DFT results

manganese atom replacing aluminum at the Σ3 [1-10](112) symmetric tilt grain boundary in NiAl of CsCl type, 1 solute atom per 0.80 nm² / RPBE (remark: not checked against measurements) / segregation energy at the most stable site, relative to a substitutional site in bulk NiAl (negative = favorable segregation): -0.14 eV